First-principles data

## PmCu3 in P63/mmc
r2SCAN meta-GGA results
shear modulus: 27 GPa
Young's modulus: 74 GPa